We ran r2SCAN+D3(BJ)+SOC on the (110) facet of AuRu₂Y₃ (space group P4/mmm) (film thickness 12.0 Å) and found that its calculated bandgap energy is 0.00 eV.